Y3PtAg2 [P4/mmm] by r2SCAN+rVV10 (remark: doubtful: it includes the strain energy of another functional's geometry) -> enthalpy of formation -0.67 eV/atom
Rb2KNaCu2P2 [Pm] by PET-OMat-S (machine-learned potential) -> enthalpy of formation -0.30 eV/atom
LaW2Si2C [P4/mmm] by GGA-PBEsol -> enthalpy of formation -0.46 eV/atom
Ta₂MoSe₃Te₃ [P3m1] by PET-OMat-S (machine-learned potential) (remark: doubtful: it includes the strain energy of another functional's geometry) -> enthalpy of formation -0.47 eV/atom
Al₆NiPt₅ [Cmmm] by GGA-PBEsol -> enthalpy of formation -0.90 eV/atom
Cd₂HgS₂Se [R3m] by HSE06 -> enthalpy of formation -0.58 eV/atom
ordered Cd₀.₆Zn₀.₄Te [Cm] by GGA-PBEsol -> enthalpy of formation -0.38 eV/atom
Ru₃TaTi₂ [Cmmm] by vdW-DF3-opt2 (remark: doubtful: it includes the strain energy of another functional's geometry) -> enthalpy of formation -0.62 eV/atom
Ga₆Ni₂Co₃Rh [I4/mmm] by HSE06 (remark: doubtful) -> enthalpy of formation -0.46 eV/atom
Sn₃SiO [Cmcm] by r²SCAN -> enthalpy of formation -0.01 eV/atom
Y4Pt4Ga [C2/m] by MS-PBEl -> enthalpy of formation -1.18 eV/atom
Bi3O4At [P4/mmm] by HSE06 -> enthalpy of formation -1.13 eV/atom
AlScAg₂O₄ [P2/m] by r²SCAN -> enthalpy of formation -2.30 eV/atom
ScAuSe2 [R-3m] by PET-OMat-S (machine-learned potential) -> enthalpy of formation -0.83 eV/atom
Sn₃In₃Pd₄ [P1̄] by HSE06 (remark: doubtful: it includes the strain energy of another functional's geometry) -> enthalpy of formation -0.54 eV/atom
Ge3Si4C5 [P3m1] by r²SCAN -> enthalpy of formation 0.66 eV/atom
Cu₃DyB₂ [P6/mmm] by PET-OMat-S (machine-learned potential) -> enthalpy of formation 0.03 eV/atom
ordered Ga₀.₅Al₀.₅P [P6₃mc] by rev-vdW-DF2 -> enthalpy of formation -0.28 eV/atom
AuCu6In [P-6m2] by GGA-PBEsol -> enthalpy of formation -0.03 eV/atom
orthorhombic AgCNS [Pnnm] by MACE-MPA-0 (machine-learned potential) -> enthalpy of formation 0.16 eV/atom; vs expt.: AgCNS (C2/c): formation enthalpy = 21 kcal/mol, or 0.228 eV/atom
TaV₈ [I4/mmm] by MACE-MPA-0 (machine-learned potential) -> enthalpy of formation 0.02 eV/atom
HgAsP [P3m1] by AM05 (remark: doubtful: it relaxed to a cell whose proportions differ from the given one's by over 8%) -> enthalpy of formation 0.07 eV/atom
In₂Ru₈TiSc₅ [P2/m] by r2SCAN+SOC (remark: doubtful: it includes the strain energy of another functional's geometry) -> enthalpy of formation -0.50 eV/atom
MgHf₄N₂O [P6̄m2] by GGA-PBEsol -> enthalpy of formation -1.57 eV/atom
VCr₃Cu₂S₈ [R3̄m] by SevenNet-0 (machine-learned potential) -> enthalpy of formation -0.69 eV/atom
GaZnAg₆ [P4/mmm] by vdW-DF3-opt2 -> enthalpy of formation -0.02 eV/atom
Al₄Co₃Ir [P4/mmm] by PET-OMat-S (machine-learned potential) -> enthalpy of formation -0.69 eV/atom
VMoSiGe3 [Cm] by MACE-MPA-0 (machine-learned potential) -> enthalpy of formation -0.21 eV/atom
Zn₄HgS₂Te₃ [Cm] by AM05 (remark: doubtful: it includes the strain energy of another functional's geometry) -> enthalpy of formation -0.37 eV/atom
Hg₂BeTe₃ [Cmc2₁] by LDA -> enthalpy of formation -0.22 eV/atom
Ta2MoPd9 [P4/mmm] by SevenNet-l3i5 (machine-learned potential) -> enthalpy of formation -0.28 eV/atom
ZrHf₄SSe₉ [Cm] by rMS-RPBEl (remark: doubtful: it includes the strain energy of another functional's geometry) -> enthalpy of formation -1.31 eV/atom